First-principles data

[transition-state theory on ωB97M-V//r2SCAN+rVV10] (2×2)-reconstructed InP(100) surface with singly H-capped P dimers, etch step *PH + HCl(g) → Cl (on 2 In) + *PH-H (HCl splitting its H-Cl bond), 1.39 nm² surface cell (remark: not checked against measurements): log10 of the gas-surface reaction rate per open site in s⁻¹ at 1 Torr and 25 °C, gas phase as the initial state = -4.4, log10 of the gas-surface reaction rate per open site in s⁻¹ at 1 Torr and 250 °C, gas phase as the initial state = -1.2, log10 of the gas-surface reaction rate per open site in s⁻¹ at 1 Torr and 600 °C, gas phase as the initial state = 0.6, log10 of the first-order rate constant in s⁻¹ for reaction of the adsorbed reactant at 25 °C = -0.7, log10 of the first-order rate constant in s⁻¹ for reaction of the adsorbed reactant at 250 °C = 4.9, log10 of the first-order rate constant in s⁻¹ for reaction of the adsorbed reactant at 600 °C = 7.9
[r2SCAN] amorphous form of InGaZnO4, O atom (bonded to 1 In, 1 Ga and 1 Zn; 2.95 Å from the defect) at an O vacancy holding one H (charge -1; as H on metal; the missing O was bonded to 1 In, 2 Ga and 1 Zn; nearest metals Zn at 1.9 Å, Ga at 1.9 Å, In at 2.5 Å, Ga at 2.9 Å and Ga at 3.1 Å) (remark: such values missed their lab check; a learned potential made the glass; it may ionize in a larger cell; metals trap two of the electrons, and in HSE06 such forms are almost never as stable as charge +1; includes a lasting rearrangement of the glass): ¹⁷O quadrupolar coupling constant C_Q = 5.24 MHz, asymmetry parameter η of the electric field gradient tensor = 0.33
[harmonic transition-state theory on rev-vdW-DF2] reaction Ir(EtCp)(CO)2* → Ir(CO)2* + (EtCp)* on Ir(111) (remark: this method missed its lab check on barriers; an adsorbate's ring lies on the surface, and has nearly left its metal): base-10 logarithm of the forward reaction rate constant in s⁻¹ at 200 °C = 9.1, base-10 logarithm of the forward reaction rate constant in s⁻¹ at 300 °C = 9.9, base-10 logarithm of the forward reaction rate constant in s⁻¹ at 400 °C = 10.4
[r2SCAN] amorphous 2:3:1 indium-gallium-zinc oxide, H atom (neighbours Ga at 1.67 Å (which has 3 O), In at 1.82 Å (3 O); nearest O at 2.62 and 2.67 Å) at an O vacancy holding one H (charge +1; as H on metal; the missing O was bonded to 2 In and 1 Ga; nearest metals Ga at 1.9 Å, In at 1.9 Å, In at 2.5 Å, Ga at 2.9 Å and Zn at 3.0 Å) (remark: such values missed their lab check, which had only other elements; a learned potential made the glass): electric quadrupole coupling constant C_Q of the ²H nucleus = 0.097 MHz, asymmetry parameter η of the electric field gradient tensor = 0.09
[PW6B95-D3(BJ)//ωB97X-D3(BJ)] gas-phase conversion of SiCl4 to SiBrCl3 via protonolysis by HBr with release of HCl: ΔH of reaction at 298 K = 6.4 kJ mol⁻¹
[HSE06 on r2SCAN geometries] SnO2 (P42/mnm) with I on 3.12% of the O sites (1.7×10²¹ cm⁻³), periodic array of neutral dopants, at the undoped r2SCAN lattice, site symmetry m, no spin-orbit coupling (remark: not checked against measurements; the host is distorted throughout the cell; another form is close in energy, and other methods may prefer it): computed mean energy of the I p level in the gap above the valence band edge = 0.64 eV, computed low-energy edge of the I p gap level, E − E_V = 0.51 eV, computed upper bound of the I p-derived gap state, referenced to the valence band edge = 0.77 eV, degree of filling of the iodine p level in the forbidden gap = 100 %, iodine share of the iodine p level in the band gap = 34 %
[HISS] Se-for-N substitution at a threefold N bonded to three Ga, close to the Al2SiO5-on-GaN(0001) interface, 1.2 Å deep in GaN, interface 2, N-face (000-1) GaN/Al2SiO5 (remark: one site in one model; a metastable level in HSE06; includes a wider rearrangement of the stack; the carrier is trapped on other atoms nearby; the same calculation in HSE06 missed its lab check): energy of the +1/0 transition level relative to the valence-band edge of GaN = 1.35 eV
[r2SCAN with HSE06 band edges] gallium aluminum phosphide Ga3AlP4 (P-43m, cubic), point defect F_P, chemically ordered alloy (remark: a charge may not be stable): transition level ε(0/2−) measured from the VBM = 2.10 eV, transition level ε(0/2−) measured down from the CBM = 0.18 eV
[r2SCAN] layered hexagonal (held flat) AlN with Zn on 16.7% of the cation sites and Si on 16.7% of the cation sites, clamped to the wurtzite phase's (0001) plane at -3% biaxial strain, one quasi-random Al32Zn8Si8N48 cell (remark: not checked against measurements): ΔE relative to the wurtzite film = 674.0 meV per formula unit
[HSE06 on r2SCAN geometries] amorphous GaZnO_x (Ga/Zn = 1/5), O atom (bonded to 1 Ga and 3 Zn; 3.27 Å from the defect) at an O vacancy (charge 0; the missing O was bonded to 1 Ga and 3 Zn; nearest metals Zn at 1.4 Å, Zn at 1.8 Å, Zn at 1.9 Å, Ga at 3.0 Å and Zn at 3.4 Å) (remark: such values missed their lab check; a learned potential made the glass; includes a lasting rearrangement of the glass): ¹⁷O quadrupolar coupling constant C_Q = -1.21 MHz
[r2SCAN on HSE06 geometries] Si-I, Au_Si-Se_Si, charge +1, spin 1, about C3v symmetry, nucleus: Si with 3 Si at 2.33 to 2.34 Å and 1 Au at 2.40 Å, 2.4 Å from the atom with the most spin, mean of 3 alike (remark: the ground state is unsure): integrated spin magnetization in the atom's Voronoi volume = 0.249 electrons
[r2SCAN+rVV10] α-quartz SiO2(0001) with 9.7 F per nm², after adsorbing 1.4 HF per nm², removal of one surface atom as SiF4(g), 1.44 nm² cell (remark: not checked against measurements; a rebuilt layer, which a real surface needn't reach; an upper bound): energy of removal at the most favourable site found, using surface ligands where any are needed = 2.21 eV
[DD-PBE0 on HSE06 geometries] MgO (Fm-3m), Ni on Mg's site, charge -1, spin 1/2, about D2h symmetry, nucleus: Ni with 6 O at 2.15 to 2.26 Å, part of the defect and with the most spin (remark: transition-metal guests' couplings missed their lab check; much of the isotropic part may be the PAW potential's error; the orbital term is left out, and may be large): A_iso(⁶¹Ni) = 69.1 MHz
[LAK ΔSCF on r2SCAN geometries] amorphous 4:1:1 indium-gallium-zinc oxide, Zn atom (neighbours O at 1.91, 1.94, 1.96 and 2.08 Å; nearest metal In at 3.00 Å), quenched sample no. 5, free of defects (remark: not checked against measurements; a learned potential made the glass): zinc 2p core-level binding energy minus its mean value in the film without defects = 0.07 eV
[LAK on r2SCAN geometries] amorphous 2:1:1 indium-gallium-zinc oxide, Ga atom (bonded to 4 O; 3.26 Å from the defect) at an O vacancy (charge 0; the missing O was bonded to 3 In and 1 Zn; nearest metals In at 1.8 Å, Zn at 2.1 Å, In at 2.3 Å, In at 2.3 Å and Ga at 3.3 Å) (remark: such values missed their lab check; a learned potential made the glass; the sign means little, as η is near 1): ⁷¹Ga quadrupolar coupling constant C_Q = 15.9 MHz
[RPBE//r2SCAN+rVV10] bulk solid phase of GeO2 (P42/mnm), etch reaction GeO2(s) + 4 Hhfac(g) → Ge(hfac)4(g) + 2 H2O(g) (remark: only r2SCAN+rVV10 has a lab check's verdict): overall ΔE per removed atom = 1.93 eV
[r2SCAN] amorphous GaZnO_x (Ga/Zn = 1/2), O atom (bonded to 3 Ga; 2.60 Å from the defect) at an O vacancy (charge 0; the missing O was bonded to 1 Ga and 2 Zn; nearest metals Ga at 1.5 Å, Zn at 1.5 Å, Zn at 2.1 Å, Ga at 3.2 Å and Zn at 3.4 Å) (remark: such values missed their lab check; a learned potential made the glass): ¹⁷O quadrupolar coupling constant C_Q = 5.74 MHz, asymmetry parameter η of the electric field gradient tensor = 0.24
[HSE06] hafnium zirconium oxide HfZrO4 (P-1, triclinic), point defect Ta_i, ordered alloy, chemical potentials referenced to the elemental phases (remark: a lower state may be missing; a hybrid suits this metal reservoir poorly; not checked against measurements): defect formation energy of the 0 charge state for E_F at the valence band edge = 5.97 eV, defect formation energy of the -1 charge state for E_F at the valence band edge = 10.82 eV
[DD-PBE0 on HSE06 geometries] zinc-blende GaAs, point defect Ti_i, charge +2, spin 1, about C3v symmetry, nucleus: As with 4 Ga at 2.49 to 2.56 Å and 1 Ti at 2.80 Å, 2.8 Å from the atom with the most spin, mean of 3 alike (remark: the isotropic part lacks core polarization): ⁷⁵As isotropic hyperfine coupling constant a_iso = -7.56 MHz, ⁷⁵As dipolar hyperfine coupling A_dip (A∥ = A_iso + 2A_dip) = 3.89 MHz
[ωB97X-D3(BJ)] gas-phase protolysis TaH(NH2)2Cp2 + NH3 → Ta(NH2)3Cp2 + H2: interatomic distance R(Ta-N) of the newly created bond in the first product = 2.05 Å, Ta–N Mayer bond order in the first product (new bond) = 1.15, partial atomic charge (Hirshfeld) on Ta in product 1 = 0.63 e, bond length d_H-H (new bond in product 2) = 0.76 Å, bond order (Mayer) of the H-H bond created in the second product = 1.00
[HSE06] wurtzite AlN (P63mc), Ir on Al's site, charge -1, spin 3/2, about C3v symmetry, nucleus: Al with 4 N at 1.85 to 1.90 Å, 3.2 Å from the atom with the most spin, mean of 3 alike (remark: the isotropic part lacks core polarization): aluminum-27 A-tensor principal value closest to zero = 1.34 MHz, intermediate-magnitude principal component of A(²⁷Al) = 2.07 MHz, principal ²⁷Al hyperfine coupling of largest magnitude = 3.06 MHz
[HSE06 on r2SCAN geometries] amorphous InZnO_x (In/Zn = 1/5), Zn atom (bonded to 4 O at 1.96 to 2.03 Å), quenched sample no. 4, free of defects (remark: such values missed their lab check; a learned potential made the glass): zinc-67 quadrupolar coupling C_Q = -21.2 MHz
[r2SCAN+rVV10] single H atom adsorbed on Re(0001) (remark: not checked against measurements): adatom binding energy relative to the free atom (negative = bound) = -3.243 eV
[DD-RSH-CAM] lead zirconium titanium oxide Pb2ZrTiO6 (R3m, rhombohedral), point defect Pd_Zr (remark: this charge state isn't settled): Pd–O nearest-neighbour bond length for charge +5 = 1.92 Å, magnitude of the Pd displacement from its lattice site for defect charge +5 = 0.21 Å, Pd–O nearest-neighbour bond length for charge 0 = 1.93 Å, magnitude of the Pd displacement from its lattice site for defect charge 0 = 0.28 Å, Pd–O nearest-neighbour bond length for charge -2 = 2.17 Å, magnitude of the Pd displacement from its lattice site for defect charge -2 = 0.10 Å
[r2SCAN] tantalum phosphide TaP (I4_1md, tetragonal), suspended (001)-oriented film, 1.14 nm in thickness,, 8-atomic-layer asymmetric slab, ordered O adsorption on the Ta-terminated top side at 9 × 10¹⁴ atoms/cm², 300 K, conduction along the high-conductance in-plane <100> axis (remark: not checked against measurements): ballistic electrical conductance per unit transverse length = 4.38 G₀/nm, Sharvin conductance per unit area = 0.298 ×10¹⁵ S/m², conductance per unit cross section relative to bulk in the ballistic limit = 5.83, CRTA conductivity divided by the bulk value at identical τ = 5.64
[LAK on r2SCAN geometries] amorphous 10:1:1 indium-gallium-zinc oxide, O atom (bonded to 3 In; to 4 In without the defect; 3.69 Å from the defect) at an O vacancy (charge +2; the missing O was bonded to 3 In and 1 Zn; nearest metals In at 2.0 Å, Zn at 2.2 Å, In at 2.2 Å, In at 2.9 Å and Zn at 3.1 Å) (remark: such values missed their lab check; a learned potential made the glass; includes a lasting rearrangement of the glass): ¹⁷O quadrupolar coupling constant C_Q = 3.69 MHz
[DD-r2SCAN] sinoite (Si2N2O), point defect V_Si, lowest-energy configuration for each charge state (remark: a doubtful state; not checked against measurements): transition level ε(+/0) measured from the VBM = 2.18 eV, d(E_T − E_V)/dp, +1/0 level = 5 meV/GPa, pressure dependence of the (+1/0) level depth below E_C, d(E_C − E_T)/dP = 58 meV/GPa
[HSE06 on r2SCAN geometries] Si3Ge (P-4m2) with a substitutional Sb concentration of 3.8×10²⁰/cm³ (1.04% of Si lattice sites), chemically ordered alloy, neutral supercell dopants, site coordinated by 2 Si + 2 Ge, host r2SCAN lattice constants, mm2 site symmetry, SOC neglected (remark: this method missed its lab check; another form is close in energy, and other methods may prefer it; the sampled k-points may miss some valleys): Fermi energy E_F above the valence-band maximum (VBM) = 1.173 eV, electron optical effective mass = 0.420 m_e, Drude plasma frequency = 1.11 eV
[r2SCAN] interstitial-type H defect near the interface of an orthorhombic HfO2(100) layer on non-crystalline SiO2, host a-SiO2, depth from interface 2: 1.0 Å, bonded neighbors: 1 O at q = +1, 1 Hf and 1 Si at q = -1 (remark: one site in one model; the H stays a proton, with its electrons on the stack's own atoms; the same calculation in HSE06 missed its lab check): U_eff = E(q+1) + E(q−1) − 2E(q) at q = 0 = -1.98 eV
[optB86b-vdW on r2SCAN geometries] tantalum nitride Ta5N6 (P6_3/mcm, hexagonal), point defect Pt_Ta, lowest-energy inequivalent site (remark: not checked against measurements): heat of solution of platinum (references: bulk Pt and bulk Ta) = 4.82 eV
[ωB97X-D3(BJ)] gaseous SeCl(NEt2)⁺, doublet, cation of: chloro(diethylamido)selenium (remark: the ion is at best metastable): Hirshfeld partial charge on selenium = 0.44 e, Hirshfeld partial charge on chlorine = 0.07 e, diethylamido (NEt2) Hirshfeld group charge = 0.49 e, spin population (Hirshfeld) of the selenium atom = 0.38, spin population (Hirshfeld) of the chlorine atom = 0.05, Hirshfeld spin population on the NEt2 ligand = 0.57
[rev-vdW-DF2] H2O adsorbed on Hf/N-terminated HfN(100): change in zero-point energy upon adsorption = 0.06 eV, net Bader charge of the adsorbate = -0.08 e, work function change upon adsorption at one adsorbate per 1.03 nm² = -0.07 eV, highest harmonic wavenumber of the adsorbate = 3531 cm⁻¹